{"compound": "NaSn2VBr8", "space_group": "P2/m", "method": "r2SCAN+U+rVV10", "field gradient Vzz (Na) [×10²¹ V/m²]": 0.80, "field gradient's asymmetry (Na)": 0.62, "quadrupole coupling size (Na) [MHz]": 2.01, "highest NQR line (Na) [MHz]": 1.07, "field gradient Vzz (Sn) [×10²¹ V/m²]": -3.98, "field gradient's asymmetry (Sn)": 0.29}
{"compound": "Fr2ZnFe(CN)6", "space_group": "Fm-3m", "method": "DFT (r2SCAN)", "mean electron mass [m_e]": 4.30}
{"compound": "ReAlGe", "space_group": "I4mm", "method": "r2SCAN shifted to the HSE06 gap", "calculated onset above band gap [eV]": 0.56, "onset of direct absorption at 10 per μm [eV]": 2.07, "direct absorption at 589 nm [per μm]": 11, "efficiency of an ideal solar cell 0.5 μm thick by direct absorption [%]": 12.2}
{"compound": "Ba2Al2O5", "space_group": "Imma", "method": "DFT (r2SCAN)", "mean Bader basin volume (Ba) [Å³]": 21.4, "mean Bader basin volume (Al) [Å³]": 3.7, "mean Bader basin volume (O) [Å³]": 14.4}